{"compound": "CaNiGa5", "space_group": "P4/mmm, no. 123", "method": "r2SCAN meta-GGA", "formation energy per atom [eV/atom]": -0.4}
{"compound": "FrNiPdF5", "space_group": "Imma, no. 74", "method": "r2SCAN+U", "formation energy per atom [eV/atom]": -2.2}
{"compound": "InVSe3", "space_group": "P21/m", "method": "r2SCAN meta-GGA", "formation energy per atom [eV/atom]": -0.8}
{"compound": "Zr5Sn3P", "space_group": "P63/mcm, no. 193", "method": "r2SCAN meta-GGA", "formation energy per atom [eV/atom]": -0.9}
{"compound": "BaSrAu3", "space_group": "Cmcm, no. 63", "method": "r2SCAN meta-GGA", "formation energy per atom [eV/atom]": -0.8}
{"compound": "Sr2VS4", "space_group": "Pnn2, no. 34", "method": "r2SCAN+rVV10", "formation energy per atom [eV/atom]": -1.8}
{"compound": "NaTlIn2Br4", "space_group": "P2/m, no. 10", "method": "r2SCAN+rVV10", "formation energy per atom [eV/atom]": -1.0}
{"compound": "Sc3Ru3GeAs2", "space_group": "P-62m, no. 189", "method": "r2SCAN meta-GGA", "formation energy per atom [eV/atom]": -1.0}
{"compound": "C21H14N2O3", "space_group": "P-1, no. 2", "method": "r2SCAN+rVV10", "formation energy per atom [eV/atom]": -0.1}
{"compound": "Li2CoSnO4", "space_group": "P2/m, no. 10", "method": "r2SCAN+U", "formation energy per atom [eV/atom]": -1.9}
{"compound": "Ba3YU2O9", "space_group": "Cm", "method": "r2SCAN+U", "formation energy per atom [eV/atom]": -3.5}
{"compound": "Y6CoPt2", "space_group": "P21/c, no. 14", "method": "r2SCAN meta-GGA", "formation energy per atom [eV/atom]": -0.6}